{"formula": "Nb2Pd9Bi", "sg": "P4/mmm", "case": "neutral Nb vacancy, 24-atom cell, from the pure elements", "xc": "r²SCAN", "defect formation enthalpy ΔH_f [eV]": 1.40}
{"formula": "monoclinic TiMo2NbC4", "sg": "C2/m, No. 12", "case": "(010) slab, 4.6 Å film", "xc": "GGA-PBEsol", "average DOS within approximately ±0.2 eV of the Fermi level [states/eV per atom]": 0.537}
{"formula": "orthorhombic KHgC2N2I", "sg": "Cmcm, No. 63", "case": "v_{I}^{×} defect, 28-atom cell, from the pure elements", "xc": "r²SCAN", "defect formation enthalpy ΔH_f [eV]": 3.10}
{"formula": "orthorhombic ordered Mg0.5Zn0.5Se", "sg": "Pna2_1, No. 33", "xc": "GAM", "orientationally averaged effective hole mass (harmonic average) [m_0]": 0.437}
{"formula": "monoclinic TiRuO3", "sg": "P2_1/m, No. 11", "case": "(010) slab, 11.0 Å film", "xc": "GGA-PBEsol", "calculated E_g [eV]": 0.17}
{"formula": "tetragonal CoPtNi2", "sg": "I4/mmm, No. 139", "case": "Fe_{Co} defect, 1 in 8", "xc": "r²SCAN+rVV10", "average DOS within approximately ±0.4 eV of the Fermi level [states/eV per atom]": 0.947, "spin polarisation in the vicinity of the Fermi level [%]": -70.61, "cell spin magnetic moment [Bohr magnetons]": 33.31, "largest atomic spin magnetic moment [Bohr magnetons]": 3.257}
{"formula": "rhombohedral Ba2PtGa", "sg": "R3m, No. 160", "case": "(11-20) slab, 9.0 Å film", "xc": "r²SCAN", "average DOS within approximately ±0.2 eV of the Fermi level [states/eV per atom]": 0.747}
{"formula": "monoclinic Y2Hf4C3N3", "sg": "P2/m, No. 10", "xc": "r²SCAN", "V/N [Å^3/atom]": 13.0}